Calculations on tetragonal AuBaMg (No. 129) with GGA-PBEsol yield a density of states within about 0.2 eV of the Fermi energy of 0.736 states/eV per atom.
With r2SCAN+SOC, we obtain for a (10$\bar{1}$0)-oriented rhombohedral AuMg$_4$PdPt$_2$ surface (No. 166) (3.9 Å film) (remark: doubtful) a density of states within about 0.2 eV of the Fermi energy of 0.342 states/eV per atom.
Calculations on a slab cut parallel to the (101) plane of Pd$_4$Si (about 9 Å thick, with Ag for the outermost Pd) with HSE yield a density of states within about 0.2 eV of the Fermi energy of 0.262 states/eV per atom.
Calculations on a (11$\bar{2}$0)-oriented rhombohedral La$_2$Sc$_3$ surface (No. 166) (6.8 Å film) with GGA-PBEsol yield a density of states within about 0.2 eV of the Fermi energy of 1.621 states/eV per atom.
With GGA-PBEsol, we obtain for a (11$\bar{2}$0)-oriented hexagonal N$_4$NbTa$_2$Zr surface (No. 187) (6.0 Å film) a density of states within about 0.2 eV of the Fermi energy of 0.584 states/eV per atom.
Calculations on a (110)-oriented tetragonal In$_5$IrRh$_4$ surface (No. 123) (8.8 Å film) with r²SCAN yield a density of states within about 0.2 eV of the Fermi energy of 0.509 states/eV per atom.
Calculations on the (10-10) surface of Ni3Cu5In4 (P-3m1) (3.7 Å film) with HSE yield a density of states within about 0.2 eV of the Fermi energy of 0.262 states/eV per atom.
With BLYP, we obtain for Ta2Ru3IrAl2 (P4mm) a density of states within about 0.2 eV of the Fermi energy of 0.522 states/eV per atom.
With HSE, we obtain for trigonal Ca$_3$Mg$_4$Y$_2$ (No. 164) a density of states within about 0.2 eV of the Fermi energy of 0.683 states/eV per atom.
Calculations on a (001)-oriented monoclinic S$_2$Zr$_5$ surface (No. 15) (15.9 Å film) with GGA-PBEsol yield a density of states within about 0.2 eV of the Fermi energy of 0.823 states/eV per atom.
With GGA-PBEsol, we obtain for a (010)-oriented monoclinic NbTa$_3$V surface (No. 12) (9.1 Å film) a density of states within about 0.2 eV of the Fermi energy of 1.424 states/eV per atom.
With r2SCAN+SOC, we obtain for a (010)-oriented monoclinic LaPd$_2$Sn$_2$ surface (No. 12) (3.4 Å film) a density of states within about 0.2 eV of the Fermi energy of 0.974 states/eV per atom.
Calculations on the (110) surface of WNi3Zn2 (P4/mmm) (3.8 Å film) with HSE yield a density of states within about 0.2 eV of the Fermi energy of 0.324 states/eV per atom.
With r²SCAN, we obtain for the (010) surface of PtSeTe (C2/m) (9.9 Å film) a density of states within about 0.2 eV of the Fermi energy of 0.435 states/eV per atom.
Calculations on a slab cut parallel to the (001) plane of Ag$_2$Co$_2$Cu (about 11 Å thick (on the ordered crystal's own axes), with Ni for the outermost Ag) with GGA-PBEsol yield a density of states within about 0.2 eV of the Fermi energy of 1.064 states/eV per atom, a spin polarization near the Fermi level of -69.00 % and a largest atomic spin magnetic moment of 1.775 Bohr magnetons.
Calculations on a (100)-oriented tetragonal IrRh$_3$ surface (No. 139) (7.6 Å film) with DFT-LDA yield a density of states within about 0.2 eV of the Fermi energy of 1.844 states/eV per atom.